At the HSE06 + Boltzmann transport with a constant mean free path level, SrSn [Cmcm] (r2SCAN-optimized geometry with lattice parameters c < a < b) (remark: the same calculation in r2SCAN missed its lab check; the mean Hall coefficient's sign depends on the scattering that is assumed; so anisotropic that a polycrystal's value can lie far from the mean) shows a normal Hall coefficient at 295 K (low field along a, negative for n-type conduction) of -19.8 ×10⁻¹⁰ m³/C, a weak-field ordinary Hall coefficient at 295 K with the magnetic field along the b axis of 7.82 ×10⁻¹⁰ m³/C, a low-field ordinary Hall coefficient RH at 295 K for B ∥ c of -6.97 ×10⁻¹⁰ m³/C and a direction-averaged initial slope dρ_H/dB of the ordinary Hall resistivity at 295 K (negative if electron-like) of -6.33 ×10⁻¹⁰ m³/C. According to LAK + Boltzmann transport with a constant mean free path, Ba₂Mg₁₇ [R3̄m] (r2SCAN-optimized geometry) (remark: the same calculation in r2SCAN missed its lab check) has a normal Hall coefficient at 295 K (low field along a, negative for n-type conduction) of 3.80 ×10⁻¹⁰ m³/C, a low-field ordinary Hall coefficient RH at 295 K for B ∥ c of 3.38 ×10⁻¹⁰ m³/C and a direction-averaged initial slope dρ_H/dB of the ordinary Hall resistivity at 295 K (negative if electron-like) of 3.66 ×10⁻¹⁰ m³/C. According to r2SCAN + Boltzmann transport with a constant mean free path, Zr₅Sb₃P [P6₃/mcm] (r2SCAN-optimized geometry) (remark: this method missed its lab check) has a normal Hall coefficient at 295 K (low field along a, negative for n-type conduction) of -3.28 ×10⁻¹⁰ m³/C, a low-field ordinary Hall coefficient RH at 295 K for B ∥ c of -11.0 ×10⁻¹⁰ m³/C and a direction-averaged initial slope dρ_H/dB of the ordinary Hall resistivity at 295 K (negative if electron-like) of -5.84 ×10⁻¹⁰ m³/C. According to LAK + Boltzmann transport with a constant relaxation time, YPt₂Si₂ [I4/mmm] (r2SCAN-optimized geometry) (remark: the same calculation in r2SCAN missed its lab check on Hall coefficients for a constant mean free path) has a normal Hall coefficient at 295 K (low field along a, negative for n-type conduction) of 1.75 ×10⁻¹⁰ m³/C, a low-field ordinary Hall coefficient RH at 295 K for B ∥ c of -1.34 ×10⁻¹⁰ m³/C and a direction-averaged initial slope dρ_H/dB of the ordinary Hall resistivity at 295 K (negative if electron-like) of 0.718 ×10⁻¹⁰ m³/C. At the HSE06 + Boltzmann transport with a constant mean free path level, AuCu3-type ScIn₃ (r2SCAN-optimized geometry) (remark: the same calculation in r2SCAN missed its lab check) shows a normal Hall coefficient at 295 K (low field, negative for n-type conduction) of -1.77 ×10⁻¹⁰ m³/C. According to HSE06 + Boltzmann transport with a constant mean free path, Nb₇P₄ [C2/m] (r2SCAN-optimized geometry with lattice parameters b < c < a) (remark: the same calculation in r2SCAN missed its lab check) has a direction-averaged initial slope dρ_H/dB of the ordinary Hall resistivity at 295 K (negative if electron-like) of -2.93 ×10⁻¹⁰ m³/C. According to r2SCAN with spin–orbit coupling + Boltzmann transport with a constant relaxation time, Mg₂Ir₅GaB₂ [P4/mbm] (r2SCAN-optimized geometry) (remark: the same calculation in r2SCAN missed its lab check on Hall coefficients for a constant mean free path) has a normal Hall coefficient at 295 K (low field along a, negative for n-type conduction) of 2.67 ×10⁻¹⁰ m³/C, a low-field ordinary Hall coefficient RH at 295 K for B ∥ c of 8.98 ×10⁻¹⁰ m³/C and a direction-averaged initial slope dρ_H/dB of the ordinary Hall resistivity at 295 K (negative if electron-like) of 4.77 ×10⁻¹⁰ m³/C. According to LAK + Boltzmann transport with a constant mean free path, BaRhIn₂ [Cmcm] (geometry optimized at the r²SCAN level, axis convention a < c < b) (remark: the same calculation in r2SCAN missed its lab check) has a normal Hall coefficient at 295 K (low field along a, negative for n-type conduction) of -4.70 ×10⁻¹⁰ m³/C, a weak-field ordinary Hall coefficient at 295 K with the magnetic field along the b axis of 3.04 ×10⁻¹⁰ m³/C, a low-field ordinary Hall coefficient RH at 295 K for B ∥ c of 3.17 ×10⁻¹⁰ m³/C and a direction-averaged initial slope dρ_H/dB of the ordinary Hall resistivity at 295 K (negative if electron-like) of 0.502 ×10⁻¹⁰ m³/C. According to HSE06 + Boltzmann transport with a constant relaxation time, YZnAl [P6₃/mmc] (r2SCAN-optimized geometry) (remark: the same calculation in r2SCAN missed its lab check on Hall coefficients for a constant mean free path) has a normal Hall coefficient at 295 K (low field along a, negative for n-type conduction) of 0.730 ×10⁻¹⁰ m³/C, a low-field ordinary Hall coefficient RH at 295 K for B ∥ c of 2.85 ×10⁻¹⁰ m³/C and a direction-averaged initial slope dρ_H/dB of the ordinary Hall resistivity at 295 K (negative if electron-like) of 1.44 ×10⁻¹⁰ m³/C. At the PBEsol + Boltzmann transport with a constant mean free path level, Zr₂TlC [P6₃/mmc] (r2SCAN-optimized geometry) (remark: the same calculation in r2SCAN missed its lab check; so anisotropic that a polycrystal's value can lie far from the mean) shows a normal Hall coefficient at 295 K (low field along a, negative for n-type conduction) of 11.4 ×10⁻¹⁰ m³/C, a low-field ordinary Hall coefficient RH at 295 K for B ∥ c of 5.41 ×10⁻¹⁰ m³/C and a direction-averaged initial slope dρ_H/dB of the ordinary Hall resistivity at 295 K (negative if electron-like) of 9.38 ×10⁻¹⁰ m³/C. According to LAK + Boltzmann transport with a constant mean free path, BaPb [Cmcm] (r2SCAN structure, axes c < a < b) (remark: the same calculation in r2SCAN missed its lab check; a component's sign depends on the scattering that is assumed; so anisotropic that a polycrystal's value can lie far from the mean) has a normal Hall coefficient at 295 K (low field along a, negative for n-type conduction) of -44.3 ×10⁻¹⁰ m³/C, a weak-field ordinary Hall coefficient at 295 K with the magnetic field along the b axis of 10.7 ×10⁻¹⁰ m³/C, a low-field ordinary Hall coefficient RH at 295 K for B ∥ c of -36.0 ×10⁻¹⁰ m³/C and a direction-averaged initial slope dρ_H/dB of the ordinary Hall resistivity at 295 K (negative if electron-like) of -23.2 ×10⁻¹⁰ m³/C. At the r2SCAN with spin–orbit coupling + Boltzmann transport with a constant mean free path level, LaNi₄B [P6/mmm] (r2SCAN-optimized geometry) (remark: the same calculation in r2SCAN missed its lab check; so anisotropic that a polycrystal's value can lie far from the mean) shows a normal Hall coefficient at 295 K (low field along a, negative for n-type conduction) of 1.71 ×10⁻¹⁰ m³/C, a low-field ordinary Hall coefficient RH at 295 K for B ∥ c of 5.03 ×10⁻¹⁰ m³/C and a direction-averaged initial slope dρ_H/dB of the ordinary Hall resistivity at 295 K (negative if electron-like) of 2.82 ×10⁻¹⁰ m³/C.